Calculated properties

the reaction AlH3(N(CH3)3)* → AlH2(N(CH3)3)* + H* on Al/Ru-terminated RuAl(110) | r²SCAN+rVV10//rev-vdW-DF2 (remark: this method puts whole depositions too far uphill; the slab's lower magnetic state isn't used) | reaction energy (each species adsorbed separately): -0.51 eV
hydroxylated wurtzite ZnO(0001), with 5.6 bridging OH per nm², gain peak (mostly the O-H stretch of weakly hydrogen-bonded OH bonded to three Zn) in the infrared difference spectrum (after less before, reacting groups only, field normal to the surface, 20 cm-1 line width) of the step O-H* + SiMe3(NMe2) → O-SiMe3* + HNMe2, 1.1 nm² cell | r²SCAN+rVV10 (remark: not checked against measurements; the slab has an unscreened polarization field; the product may have lower forms) | infrared intensity gained (per cell, as that of one line of the same height): 12 km/mol
amorphous In-Ga-Zn oxide (In:Ga:Zn = 1:1:2), In atom (bonded to 4 O at 2.02 to 2.14 Å), defect-free, quenched sample 7 | r2SCAN (remark: such values missed their lab check, which had only other elements; a learned potential made the glass) | quadrupole coupling C_Q of ¹¹⁵In: 224 MHz | field-gradient asymmetry η: 0.84
extra rhodium atom in H-free silicon oxycarbide glass containing 9% C, +3 charge state, Fermi level at the middle of the gap, averaged over supercells using the most stable site in each | DD-PBE0 on r²SCAN geometries (remark: not checked against measurements; the glass is a bond-switching model; this method may prefer other sites) | solution energy (against a free Rh atom): 3.94 eV
Ta2AlC (P63/mmc), interstitial Cl, under 1 bar each of HCl and H2, if no compound forms | r2SCAN (remark: not checked against measurements) | log10 of the solubility in Cl atoms per host atom (100 °C): -48.0 | log10 of the solubility in Cl atoms per host atom (400 °C): -29.2 | log10 of the solubility in Cl atoms per host atom (800 °C): -20.3
amorphous In-Ga-O with In:Ga = 2:1, O atom (of a hydroxyl; neighbours In at 2.15 Å (which has 5 O), In at 2.20 Å (6 O), In at 2.25 Å (6 O); H at 0.986 Å; 0.99 Å from the defect) at interstitial H (charge +1; as a hydroxyl; nearest metals In at 2.5 Å, In at 2.7 Å, Ga at 2.7 Å, In at 2.7 Å and In at 2.9 Å), 1 eV broadening applied, energy calibrant: measured ZnO peak | r²SCAN with half a core hole (remark: not checked against measurements; a learned potential made the glass) | peak cross-section of the O K-edge absorption (1st of 3 peaks): 0.94 Mb | peak cross-section of the O K-edge absorption (2nd of 3 peaks): 1.18 Mb | peak cross-section of the O K-edge absorption (3rd of 3 peaks): 1.13 Mb
the gas-phase abstraction SiH(CH3)3 + NH2 → SiH(CH2)(CH3)2 + NH3 | PBE0-D3(BJ)//ωB97X-D3(BJ) | reaction enthalpy at 298 K: -23.7 kJ/mol
SiH3N(CH3)2(ads) → SiH2N(CH3)2(ads) + H(ads) on NbSi2(10-12) (Si termination, I precoverage 5.2 nm⁻²), A = 1.53 nm² | harmonic transition-state theory on rev-vdW-DF2 (remark: this method missed its lab check on clean surfaces' barriers; the surface itself rearranges; the layer rearranges into a higher form than its reference, and a lower one may exist; any barrier to entering the layer is left out; no saddle, as the path falls straight to the products; may be too fast, as any rise to the separated fragments isn't counted) | log10 of the reaction probability per collision from the gas (300 °C, if the layer doesn't block it): -1.0
alpha-AlF3 (01-12), 6-fold coordinated site, top Al atom (originally bonded to 6 F) carrying 1 C2H5 (the surface has 1 F fewer), cell area 1.92 nm² | r²SCAN+rVV10 | Bader charge of the Al atom: 2.58 e | total Bader charge of the ligands: -0.73 e | outward displacement of the Al atom: 0.11 Å | length of the Al atom's shortest bond to the surface: 1.86 Å | number of the Al atom's remaining bonds to the surface: 5
elementary step SiH4* → SiH3* + H* on δ-phase Ni2Si(100) in the b < a < c axis setting (Ni termination) with Cl pre-adsorbed at 5.7 per nm², A = 1.05 nm² | RPBE//rev-vdW-DF2 (remark: not checked against measurements) | reaction energy (each species adsorbed separately): -0.09 eV
clean Ni(111) single-crystal surface, ordered monolayer of the sulfonic acid C6H6O3S (R-SO3H → RSO3* + ½ H2, R = phenyl), 2-molecule cell, 4.81 molecules/nm² | BEEF-vdW on rev-vdW-DF2 geometries (remark: this kind of calculation missed its lab check; such changes were mostly too negative) | change in work function on coating: -2.57 eV
Al(CH3)3* → Al(CH3)2* + CH3* step on a mixed Al/Ni-terminated NiAl(110) slab carrying 3.2 co-adsorbed PF3 per nm², A = 0.94 nm² | harmonic transition-state theory on optB88-vdW//rev-vdW-DF2 (remark: the same calculation in rev-vdW-DF2 missed its lab check on clean surfaces' barriers) | log10 of the backward rate constant in s⁻¹ (300 °C, per site at unit coverages): 7.8 | log10 of the reaction probability per collision from the gas (300 °C, if the layer doesn't block it): -3.5
sinoite (Si2N2O), vanadium-on-silicon substitution, charge 0, spin 1/2, about C1 symmetry, nucleus: Si with 1 O at 1.62 Å and 3 N at 1.71 to 1.73 Å, 3.16 Å from the atom with the most spin | HSE06 | net spin on the atom (in its Voronoi cell): 0.006 electrons | net s spin on the atom (in its PAW sphere): 0.002 electrons | net p spin on the atom (in its PAW sphere): 0.003 electrons | net d spin on the atom (in its PAW sphere): 0.001 electrons
gaseous CF3SH, name: trifluoromethanethiol | G0W0@ωB97X-D3(BJ)//ωB97X-D3(BJ) (remark: not checked against measurements) | binding energy of occupied level 9 (counted from the highest, with levels of like energy grouped): 20.7 eV | binding energy of occupied level 10 (counted from the highest, with levels of like energy grouped): 23.1 eV | binding energy of occupied level 11 (counted from the highest, with levels of like energy grouped): 25.3 eV | binding energy of occupied level 12 (counted from the highest, with levels of like energy grouped): 38.7 eV | binding energy of occupied level 13 (counted from the highest, with levels of like energy grouped): 41.3 eV
RhCl3 on Rh(100) | rev-vdW-DF2 (remark: this method missed its lab check; a pose with a barely broken bond is lower; some starts fell apart, so it may be short-lived) | adsorption energy (negative if bound): -5.17 eV | formation energy (against Rh(s), HCl(g) and H2(g)): -2.52 eV
a free-standing (0001) film of 7 cation layers cut from wurtzite (P63mc) AlN, 2×2 cell, with 3 × (OH⁻ added on the positive face and H⁺ added on the negative face), doped with 1 Ga for Al per 33 Å² cell, dopants in the middle layers | r²SCAN+rVV10 (remark: not checked against measurements; sensitive to the arrangement of H; its sign can depend on which middle layer the dopants took) | change on doping in the vacuum-level step (polarization's positive face minus polarization's negative face): -0.08 eV
non-crystalline InGaZnO4 carrying 6.9 OH per nm² of surface, C atom (bonded to 3 H and N; C-N 1.48 Å; one of 2 alike) of intact adsorbed Hf(NEtMe)4, areal coverage of 0.43 per square nanometer | r²SCAN on r²SCAN+rVV10 geometries (remark: one small patch, and a learned potential made the glass; the surface is metastable, as it has a lower form; at best metastable, as a reacted form is lower) | Bader charge of C (ground state): 0.29 e | Bader charge of C (with the core hole, counting its charge): -0.81 e | adsorbate's gain of Bader electrons with the core hole (which overstates the charge transfer): 0.14 | range of the initial-state C 1s shifts over the like atoms (highest less lowest): 0.05 eV
reaction of SnCl4 with PH3 to form Sn(PH2)Cl3 and HCl in the gas phase | PW6B95-D3(BJ)//ωB97X-D3(BJ) | reaction enthalpy at 298 K: 21.3 kJ/mol
Cu(CH3CH(CH2)CH3) adsorbed on Al/Cu-terminated θ-CuAl2(101) | rev-vdW-DF2 (remark: this method missed its lab check; a bond is so stretched that an adsorbate may be little more than its pieces) | formation energy (against Cu(s), CH4(g) and H2(g)): 2.28 eV
SiH2Cl2* dissociation to SiH2Cl* + Cl* on the (110) face of Si-terminated Mo3Si carrying 3.7 PF3 per nm², A = 1.35 nm² | harmonic transition-state theory on RPBE//rev-vdW-DF2 (remark: the layer rearranges into a higher form than its reference, and a lower one may exist; an adsorbed state may be short-lived; the reactant is unbound in this method, so this means little) | log10 of the forward rate constant in s⁻¹ (200 °C): 4.6 | log10 of the forward rate constant in s⁻¹ (300 °C): 6.0 | log10 of the forward rate constant in s⁻¹ (400 °C): 7.1
Si-C bond of SiF3-CH2NH2 cleaved by water in aqueous solution (a cluster model of an as-made or plasma-treated low-k film), extra explicit H2O: 3, medium: pure water, mechanism: associative | r²SCAN-D4/SMD//B3LYP-D4 (remark: this method missed its lab check) | Gibbs energy barrier at 25 °C (largest rise from the reactants or any minimum reached first): 123.9 kJ/mol | log10 of the Eyring rate per bond in s⁻¹ (25 °C, in pure water): -8.9
amorphous In-Zn-O with In:Zn = 5:1, O atom (bonded to 3 In at 2.09 to 2.13 Å) (the higher in coupling of 2 such), pristine, quenched model 6 | r2SCAN (remark: such values missed their lab check; a learned potential made the glass) | quadrupole coupling C_Q of ¹⁷O: 5.57 MHz | field-gradient asymmetry η: 0.15
Mo (Im-3m), substitutional Cu-S pair (both on Mo sites), 108 atoms in the defect-free supercell | RPBE on rescaled r²SCAN geometries (remark: not checked against measurements; only an order of magnitude, with no vibrational entropy) | log10 of the equilibrium pairing constant (the pairs' concentration over the product of the lone atoms', all per host atom, in dilute solution at 100 °C): 3.2 | log10 of the equilibrium pairing constant (the pairs' concentration over the product of the lone atoms', all per host atom, in dilute solution at 400 °C): 1.8
amorphous InGaZnO_x (In/Ga/Zn molar ratio 2/1/2), Zn atom (neighbours O at 1.90 and 1.99 Å; H at 1.69 Å; nearest metal In at 2.77 Å; 1.69 Å from the defect) at an O vacancy holding one H (charge 0; as H on metal; the missing O was bonded to 2 In and 1 Zn; nearest metals Zn at 1.8 Å, In at 2.2 Å, In at 2.3 Å, Zn at 2.9 Å and Ga at 3.5 Å) | LAK on r²SCAN geometries (remark: a learned potential made the glass; it may ionize in a larger cell; this form is never the stable one in HSE06) | net s spin on the atom (in its PAW sphere): 0.056 electrons | net p spin on the atom (in its PAW sphere): 0.065 electrons | net d spin on the atom (in its PAW sphere): 0.004 electrons
AuAl2 intermetallic (Fm-3m), bismuth-on-aluminum substitution, chemical potentials bounded by the elemental phases or spontaneous vacancy formation, competing compounds not considered | r2SCAN (remark: not checked against measurements) | solution energy (Au-rich, Bi from bulk Bi): 1.27 eV | solution energy (Al-rich, Bi from bulk Bi): 1.99 eV
amorphous InGaZnO_x (In/Ga/Zn molar ratio 2/1/3), O atom (bonded to 3 In and 1 Ga; 2.98 Å from the defect) at interstitial H (charge -1; as H on metal; nearest metals Zn at 1.6 Å, In at 1.9 Å, In at 3.1 Å, In at 3.3 Å and Zn at 3.5 Å) | r2SCAN (remark: not checked against measurements; a learned potential made the glass; usually not the lowest form at this charge; without the cell's charged background, about 0.2 eV higher per unit of positive charge; with the core hole its sign may differ) | initial-state O 1s binding-energy shift (relative to its element's mean in the defect-free film): -0.03 eV | initial-state O 1s binding-energy shift (relative to the same atom without the defect): 0.01 eV
planar-constrained hexagonal h-GaN with 8.33% of the cations replaced by Zn and 8.33% by Si, on a wurtzite-phase (0001) template at +2% epitaxial strain, single quasirandom Ga40Zn4Si4N48 supercell | r²SCAN+rVV10 | effective coordination number of N: 3.3 | mean bond length of N: 1.880 Å
the gas-phase protolysis Si(OCH3)4 + HCOOH → Si(OCH3)3(OCHO) + CH3OH | ωB97X-D3(BJ) | Si-O distance (reacting bond in the first reactant): 1.63 Å | Si-O Mayer bond order (reacting bond in the first reactant): 1.21 | Hirshfeld charge on the Si in the first reactant: 0.55 e | H-O distance (reacting bond in the second reactant): 0.97 Å | H-O Mayer bond order (reacting bond in the second reactant): 0.95
gas-phase oxidative addition of N2H4 to the cyclooctadiene complex Pt(CH3)2(cod), yielding Pt(CH3)2(NH2)2(cod), cod: 1,5-cyclooctadiene | ωB97M-V//ωB97X-D3(BJ) (remark: spin-contaminated) | Eckart tunneling factor at the highest transition state (100 °C): 1.7 | Eckart tunneling factor at the highest transition state (200 °C): 1.4 | Eckart tunneling factor at the highest transition state (300 °C): 1.2 | Eckart tunneling factor at the highest transition state (400 °C): 1.2
bilayer of WSiGeN4 (N-Si-N-W-N-Ge-N from the bottom) on WSi2N4 in AbBcBbA BaAcAaB stacking, sites labeled bottom to top, uppercase for anions and lowercase for cations, strained to the same lattice parameter | optB86b-vdW (remark: not checked against measurements) | valence band maximum relative to the vacuum above: -5.732 eV | conduction band minimum relative to the vacuum above: -3.906 eV
aqueous conversion of [Zn(C3H4N2)2(OH)(H2O)]⁺ (distorted tetrahedral, singlet, ligand bound by 2 ring N, protonated at ring N ×2) to [Zn(C3H4N2)2(OH)(H2O)2]⁺ (trigonal bipyramidal, singlet, ligand bound by 2 ring N, protonated at ring N ×2), balanced by liquid water; ligand, in any protonation state: imidazole | ωB97M-V/SMD//B3LYP-D4 with no outer waters (remark: not checked against measurements) | standard Gibbs energy change at 25 °C: 12.3 kJ/mol
bare GaAs(110), O atom (bonded to C; one of 2 alike) of intact adsorbed CoCp(CO)2, coverage 0.74 per nm² | r²SCAN ΔSCF on r²SCAN+rVV10 geometries (remark: its lab check passed, but had no case like this; less sure, as electrons probably drifted into a level that the hole pulls down) | core-level O 1s binding energy (from the vacuum level of the adsorbate-free surface, calibrated to one measured line): 538.68 eV